When GeP2Sr (C2/c) is calculated with r²SCAN shifted to the HSE06 gap, the n (λ = 589 nm, E nearly ⊥ ab) is 3.32, the refractive index n along [010] at λ = 589 nm is 3.51 and the 589 nm refractive index along an indicatrix axis inclined at 5° to a is 3.52.
When MgZn2-type GdRu2 is calculated with DFT (r2SCAN), the reflectance at 450 nm is 59 %, the reflectance at 550 nm is 64 %, the reflectance at 633 nm is 63 % and the reflectance at 650 nm is 63 %.
When Ba4Bi8Zn (Pmm2) is calculated with r²SCAN+rVV10, the nearest-neighbour bond length d(Zn–Bi) is 2.71 Å, the Bi–Bi nearest-neighbor distance is 3.15 Å and the nearest-neighbour bond length d(Ba–Bi) is 3.54 Å.
When O2RbSc (P6_3/mmc) is calculated with DFT (r2SCAN), the electron occupation of the 4p subshell per rubidium atom is 5.9, the DOS-weighted average of E − E_VBM over occupied Rb 4p states is -10.14 eV, the electron occupation of the 3d subshell per scandium atom is 1.2, the DOS-weighted average of E − E_VBM over occupied Sc 3d states is -1.80 eV, the electron occupation of the 2p subshell per oxygen atom is 5.1 and the DOS-weighted average of E − E_VBM over occupied O 2p states is -1.34 eV.
When AuLaPdRh (Pmmm) is calculated with DFT (r2SCAN), the V/N is 18.8 A^3/atom.
When MoPt2-type VPt2 (Immm) is calculated with DFT (r2SCAN), the reflectance at 450 nm is 66 %, the reflectance at 550 nm is 63 %, the reflectance at 633 nm is 62 % and the reflectance at 650 nm is 62 %.
We ran DFT (r2SCAN) on Ge2InNd2 (P4/mbm) and found that its Ge quadrupolar coupling magnitude is 52.3 MHz and its maximum germanium nuclear quadrupole resonance (NQR) frequency is 8.70 MHz.
When K2BiAlTe4 (I-42m) is calculated with r²SCAN shifted to the HSE06 gap+SOC, the calculated onset energy in excess of the band gap E_g is 0.66 eV, the direct-transition absorption onset at α = 10 × 10⁴ cm⁻¹ is 1.51 eV, the linear absorption coefficient (direct transitions, 589 nm) is 10 per μm and the ideal solar cell efficiency for a 0.5 μm thick absorber with direct absorption only is 13.3 %.
When Bi2O6Ru (P4_2/mnm) is calculated with DFT (r2SCAN), the main component V_zz of the EFG tensor at Bi is 12.2 ×10²¹ V/m², the EFG asymmetry parameter η at the Bi site is 0.48, the Bi quadrupolar coupling magnitude is 124 MHz, the maximum bismuth nuclear quadrupole resonance (NQR) frequency is 20.3 MHz, the main component V_zz of the EFG tensor at Ru is 2.29 ×10²¹ V/m² and the EFG asymmetry parameter η at the Ru site is 0.52.
We ran r²SCAN+rVV10 shifted to the HSE06 gap on CsLi2ErI6 (R-3) and found that its refractive index at 589 nm (E ⊥ c) is 1.91 and its refractive index n_c at 589 nm is 1.89.
We ran DFT (r2SCAN) on Al4Ni3Pt2 (C2/m) and found that its bare intraband plasma frequency ħω_p is 5.50 eV, its lowest bare plasma energy over all polarisations is 4.73 eV, its lowest plasmon energy ħω_pl is 19.55 eV, its localized surface plasmon resonance quality factor −ε_1/ε_2 at 633 nm is 0.34, its opaque-surface solar absorptance α_sol is 39 % and its luminous transmittance of a 10 nm thick film is 35 %.
When FeIrSc (Imma) is calculated with DFT (r2SCAN), the mean ε2 over 800–2500 nm (interband only, no Drude term) is 39.